{"formula": "As₄Ba₃Cd₂Hg₂", "sg": "P3̄m1, no. 164", "xc": "GGA-PBEsol", "density [g/cm³]": 7.209, "mean distance to the nearest neighbour [Å]": 2.891, "lattice constant a [Å]": 4.597, "lattice constant c [Å]": 16.84, "mean distance from the Hg site to its 3 nearest neighbours [Å]": 2.704}
{"formula": "CrGaMn₂", "sg": "Fm3̄m, no. 225", "case": "(001) plane strained biaxially by -1.2%", "xc": "r²SCAN", "remark": "doubtful: the run may have ended in a false, metastable or unconverged electronic or spin state", "density [g/cm³]": 6.193, "mean distance to the nearest neighbour [Å]": 2.729, "shortest distance from Ga to its first shell of neighbours [Å]": 2.729, "longest distance from Ga to its first shell of neighbours [Å]": 2.729, "strain normal to the (001) plane [%]": 7.650}
{"formula": "La₄N₂S₂Se", "sg": "C2/m, no. 12", "xc": "HSE", "density [g/cm³]": 5.194, "mean distance to the nearest neighbour [Å]": 2.508, "lattice constant a [Å]": 13.81, "lattice constant b [Å]": 4.100, "lattice constant c [Å]": 10.71, "β of the conventional cell [°]": 130.0}
{"formula": "GaInNSb", "sg": "R3m, no. 160", "xc": "GGA-PBEsol", "density [g/cm³]": 6.691, "mean distance to the nearest neighbour [Å]": 2.255, "lattice constant a [Å]": 3.303, "lattice constant c [Å]": 50.48, "mean distance from the N site to its 4 nearest neighbours [Å]": 2.081}
{"formula": "HgI₄Li₂", "sg": "P4̄2m, no. 111", "xc": "GGA-PBEsol", "density [g/cm³]": 4.860, "mean distance to the nearest neighbour [Å]": 2.748, "lattice constant a [Å]": 6.314, "lattice constant c [Å]": 6.188, "mean distance from the Li site to its 4 nearest neighbours [Å]": 2.736}
{"formula": "HfSSe", "sg": "Pnma, no. 62", "xc": "r²SCAN", "density [g/cm³]": 7.510, "lattice constant a [Å]": 9.749, "lattice constant b [Å]": 3.888, "lattice constant c [Å]": 6.756, "mean distance from the Hf site to its 7 nearest neighbours [Å]": 2.674}
{"formula": "Cd₂S₄Si", "sg": "I4̄2m, no. 121", "xc": "r²SCAN", "density [g/cm³]": 3.650, "mean distance to the nearest neighbour [Å]": 2.248, "lattice constant a [Å]": 5.978, "lattice constant c [Å]": 9.706, "mean distance from the Cd site to its 4 nearest neighbours [Å]": 2.544}
{"formula": "TiAu2Al", "sg": "P63/mmc", "xc": "r²SCAN", "density [g/cm³]": 11.29, "mean distance to the nearest neighbour [Å]": 2.676, "lattice constant a [Å]": 4.358, "lattice constant c [Å]": 8.387, "mean distance from the Ti site to its 8 nearest neighbours [Å]": 2.853}
{"formula": "CdNa₂O₄Sn", "sg": "I4̄, no. 82", "xc": "r²SCAN", "density [g/cm³]": 4.444, "mean distance to the nearest neighbour [Å]": 2.078, "lattice constant a [Å]": 5.194, "lattice constant c [Å]": 9.448, "mean distance from the O site to its 4 nearest neighbours [Å]": 2.191}
{"formula": "GeHfSe₈Si₂", "sg": "Cmm2, no. 35", "xc": "r²SCAN", "density [g/cm³]": 5.628, "mean distance to the nearest neighbour [Å]": 2.464, "lattice constant a [Å]": 8.514, "lattice constant b [Å]": 8.612, "lattice constant c [Å]": 7.557, "mean distance from the Se site to its first shell of neighbours [Å]": 2.599}
{"formula": "As₅GaSc₄", "sg": "Imm2, no. 44", "xc": "r²SCAN", "density [g/cm³]": 3.809, "mean distance to the nearest neighbour [Å]": 2.572, "lattice constant a [Å]": 4.193, "lattice constant b [Å]": 21.40, "lattice constant c [Å]": 6.065, "mean distance from the Sc site to its 4 nearest neighbours [Å]": 2.633}
{"formula": "Ba₂S₂Se₂Ti", "sg": "I4/mmm, no. 139", "xc": "r²SCAN", "density [g/cm³]": 4.793, "mean distance to the nearest neighbour [Å]": 2.719, "lattice constant a [Å]": 4.805, "lattice constant c [Å]": 16.34, "mean distance from the Ti site to its 6 nearest neighbours [Å]": 2.478}
{"formula": "BiS₄Tl₃", "sg": "I4/mmm, no. 139", "xc": "r²SCAN", "density [g/cm³]": 7.729, "mean distance to the nearest neighbour [Å]": 2.872, "lattice constant a [Å]": 5.804, "lattice constant c [Å]": 12.12, "mean distance from the S site to its 6 nearest neighbours [Å]": 2.947}
{"formula": "AgMn2GaTe4", "sg": "I-42m", "xc": "HSE", "density [g/cm³]": 5.237, "mean distance to the nearest neighbour [Å]": 2.689, "lattice constant a [Å]": 6.385, "lattice constant c [Å]": 12.41, "mean distance from the Ga site to its 4 nearest neighbours [Å]": 2.637}
{"formula": "ordered Ga₀.₅Al₀.₅As", "sg": "R3m, no. 160", "xc": "HSE", "density [g/cm³]": 4.461, "mean distance to the nearest neighbour [Å]": 2.459, "lattice constant a [Å]": 4.019, "lattice constant c [Å]": 39.37, "mean distance from the As site to its 4 nearest neighbours [Å]": 2.461}
{"formula": "AgNaSiTe₄Zn", "sg": "I4̄, no. 82", "xc": "r²SCAN", "density [g/cm³]": 4.853, "mean distance to the nearest neighbour [Å]": 2.644, "lattice constant a [Å]": 6.733, "lattice constant c [Å]": 11.09, "mean distance from Na to its 4 nearest neighbours [Å]": 3.050, "mean distance from Ag to its 4 nearest neighbours [Å]": 2.832}
{"formula": "Fr2Na3I2Br3", "sg": "C2/m", "xc": "r²SCAN", "density [g/cm³]": 4.225, "mean distance to the nearest neighbour [Å]": 3.133, "lattice constant a [Å]": 16.65, "lattice constant b [Å]": 4.909, "lattice constant c [Å]": 11.76, "β of the conventional cell [°]": 124.5}
{"formula": "Ge₂Mg₃Sr", "sg": "Pn3̄m, no. 224", "xc": "r²SCAN", "density [g/cm³]": 3.232, "mean distance to the nearest neighbour [Å]": 2.944, "lattice constant a [Å]": 6.798, "mean distance from Mg to its 4 nearest neighbours [Å]": 2.944, "mean distance from Sr to its 4 nearest neighbours [Å]": 2.944}
{"formula": "BaLa2TiO6", "sg": "C2/m", "xc": "HSE", "density [g/cm³]": 5.993, "mean distance to the nearest neighbour [Å]": 2.112, "lattice constant a [Å]": 10.25, "lattice constant b [Å]": 5.810, "lattice constant c [Å]": 5.911, "β of the conventional cell [°]": 118.3}
{"formula": "GaZnZr₆", "sg": "P6̄m2, no. 187", "xc": "r²SCAN", "density [g/cm³]": 6.870, "mean distance to the nearest neighbour [Å]": 2.990, "lattice constant a [Å]": 6.149, "lattice constant c [Å]": 5.038, "mean distance from the Zn site to its 12 nearest neighbours [Å]": 3.063}
{"formula": "Nb₂P₄TiW", "sg": "Pmm2, no. 25", "xc": "r²SCAN", "density [g/cm³]": 7.314, "mean distance to the nearest neighbour [Å]": 2.497, "lattice constant a [Å]": 3.291, "lattice constant b [Å]": 3.303, "lattice constant c [Å]": 11.31, "mean distance from the Ti site to its 6 nearest neighbours [Å]": 2.495}
{"formula": "Mg2PtAuSb2", "sg": "P-4m2", "xc": "r²SCAN", "density [g/cm³]": 8.773, "mean distance to the nearest neighbour [Å]": 2.738, "mean distance from Pt to its 8 nearest neighbours [Å]": 2.730, "mean distance from Au to its 8 nearest neighbours [Å]": 2.791}
{"formula": "Cd₄OS₃", "sg": "P4̄3m, no. 215", "xc": "r²SCAN", "density [g/cm³]": 5.090, "mean distance to the nearest neighbour [Å]": 2.358, "lattice constant a [Å]": 5.680, "mean distance from S to its 4 nearest neighbours [Å]": 2.537, "mean distance from O to its 4 nearest neighbours [Å]": 2.250}
{"formula": "Ag₂PbSeTe₂", "sg": "Cmc2₁, no. 36", "xc": "r²SCAN", "density [g/cm³]": 6.400, "mean distance to the nearest neighbour [Å]": 2.713, "lattice constant a [Å]": 13.72, "lattice constant b [Å]": 7.713, "lattice constant c [Å]": 7.428, "mean distance from the Pb site to its 4 nearest neighbours [Å]": 2.830}
{"formula": "Cd2Al2Se5", "sg": "P-3m1", "xc": "HSE06+D3", "density [g/cm³]": 5.072, "mean distance to the nearest neighbour [Å]": 2.489, "lattice constant a [Å]": 3.943, "lattice constant c [Å]": 16.38, "mean distance from the Cd site to its 6 nearest neighbours [Å]": 2.776}
{"formula": "LaIr2Zn2", "sg": "I4/mmm", "xc": "r²SCAN", "density [g/cm³]": 11.73, "mean distance to the nearest neighbour [Å]": 2.619, "lattice constant a [Å]": 4.451, "lattice constant c [Å]": 9.346, "mean distance from the Zn site to its 5 nearest neighbours [Å]": 2.480}
{"formula": "TiNb2RuN2", "sg": "Imm2", "xc": "r²SCAN", "density [g/cm³]": 8.101, "mean distance to the nearest neighbour [Å]": 2.107, "lattice constant a [Å]": 4.255, "lattice constant b [Å]": 4.305, "lattice constant c [Å]": 8.119, "mean distance from the Nb site to its 3 nearest neighbours [Å]": 2.148}
{"formula": "PSnSr", "sg": "P4/nmm, no. 129", "xc": "r²SCAN", "density [g/cm³]": 4.576, "mean distance to the nearest neighbour [Å]": 2.661, "lattice constant a [Å]": 4.378, "lattice constant c [Å]": 8.985, "mean distance from the P site to its first shell of neighbours [Å]": 2.459, "experiment": "a = 4.345, c = 8.942 Å (NbCrN type)"}
{"formula": "La2SbAs", "sg": "R-3m", "xc": "GGA-PBEsol", "density [g/cm³]": 6.368, "mean distance to the nearest neighbour [Å]": 3.108, "lattice constant a [Å]": 4.427, "lattice constant c [Å]": 21.88, "mean distance from the Sb site to its 6 nearest neighbours [Å]": 3.205}
{"formula": "NiAgBi4", "sg": "P4/mmm", "xc": "r²SCAN", "density [g/cm³]": 10.39, "mean distance to the nearest neighbour [Å]": 2.914, "lattice constant a [Å]": 4.786, "lattice constant c [Å]": 6.992, "mean distance from the Bi site to its 9 nearest neighbours [Å]": 3.181}
{"formula": "Al₂CdPd₉", "sg": "P3̄m1, no. 164", "xc": "r²SCAN", "density [g/cm³]": 10.38, "mean distance to the nearest neighbour [Å]": 2.724, "lattice constant a [Å]": 5.540, "lattice constant c [Å]": 6.762, "mean distance from the Al site to its 12 nearest neighbours [Å]": 2.755}
{"formula": "Cl₆CrW", "sg": "R3̄, no. 148", "xc": "GGA-PBEsol", "remark": "not the ground state", "density [g/cm³]": 4.519, "mean distance to the nearest neighbour [Å]": 2.371, "lattice constant a [Å]": 5.939, "lattice constant c [Å]": 16.18, "mean distance from Cl to its 2 nearest neighbours [Å]": 2.371}